First-principles data

SnPS3 (R-3, No. 148), 2D sheet, 1 layer by SCAN (remark: doubtful: it includes the strain energy of another functional's geometry) → ΔHf -0.4 eV per atom
NiAl intermetallic (R-3m, No. 166) by RPBE (remark: doubtful: it includes the strain energy of another functional's geometry) → ΔHf -0.4 eV per atom [observed: NiAl (Pm-3m): formation enthalpy = -28.1 kcal/mol, or -0.609 eV/atom (298 K)]
LaLuAl2O6 (lanthanum lutetium aluminum oxide) (I-42m, No. 121) by RPBE+D3 (remark: doubtful: it includes the strain energy of another functional's geometry) → ΔHf -3.1 eV per atom
ordered W0.5Mo0.5O3 (P4cc, No. 103) by LDA (remark: doubtful: it includes the strain energy of another functional's geometry) → ΔHf -2.4 eV per atom
ordered In0.5Ga0.5S0.5Se0.5 (R3m, No. 160), 2D sheet, 1 layer by LDA → ΔHf -0.5 eV per atom
CoPt2Cu intermetallic (Pmmm, No. 47) by SevenNet-l3i5 (machine-learned potential) → ΔHf -0.1 eV per atom
ordered PbSe0.5Te0.5 (R-3m, No. 166) by BLYP → ΔHf -0.6 eV per atom
TaSn2S5Se (Cm, No. 8), 2D sheet, 1 layer by r2SCAN+rVV10 → ΔHf -0.7 eV per atom
HfSTe (P3m1, No. 156) by MACE-MPA-0 (machine-learned potential) (remark: doubtful: it includes the strain energy of another functional's geometry) → ΔHf -1.2 eV per atom
Cs6TeSF2 (Fm-3m, No. 225) by RPBE → ΔHf -1.8 eV per atom
SnPbSi2Ge4 (Pm) by PBE → ΔHf 0.2 eV per atom
Ag3Au intermetallic (P-3m1, No. 164) by PBEsol → ΔHf 0.0 eV per atom
InSb (Pmmn) by PET-MAD-S 1.6 (machine-learned potential) (remark: doubtful) → ΔHf 0.0 eV per atom [observed: InSb (zincblende, F-43m): formation enthalpy = -0.158 eV/atom (300 K)]
beta-Ga2Se3 by PBE+D4 (remark: doubtful: it includes the strain energy of another functional's geometry) → ΔHf -0.6 eV per atom [observed: Ga2Se3 (phase not stated): formation enthalpy = -406 kJ/mol (298 K, emf cell)]
TaAs (I41md) by PET-OMat-S (machine-learned potential) → ΔHf -0.5 eV per atom
MgZrSb2 (magnesium zirconium antimonide) (R-3m, No. 166) by PBE → ΔHf -0.4 eV per atom
CdBiS2Br (C2/m, No. 12) by MACE-MPA-0 (machine-learned potential) → ΔHf -0.6 eV per atom
ordered Ge0.5SiSn0.5C (P3m1, No. 156) by SevenNet-0 (machine-learned potential) → ΔHf 0.4 eV per atom
AlGa5As6 (aluminum gallium arsenide) (Cm, No. 8) by LDA (remark: doubtful: it includes the strain energy of another functional's geometry) → ΔHf -0.3 eV per atom
V2N (vanadium nitride) (I4_1/amd, No. 141) by PET-OMat-S (machine-learned potential) → ΔHf -0.9 eV per atom [observed: V2N (P-31m): formation enthalpy = -264.5 kJ/mol (298 K)]
MoReS3Se (Pm, No. 6) by rev-vdW-DF2 (remark: doubtful: it includes the strain energy of another functional's geometry) → ΔHf -0.6 eV per atom
FeGa2S4 (iron gallium sulfide) (P-3m1, No. 164), 2D sheet, 1 layer by rev-vdW-DF2 → ΔHf -0.6 eV per atom
CdAsSe3 (R-3, No. 148) by PET-OMAD-S+D3(BJ) (machine-learned potential) → ΔHf -0.1 eV per atom
MnCoB2 (manganese cobalt boride) (Pmn2_1, No. 31) by PBE → ΔHf -0.4 eV per atom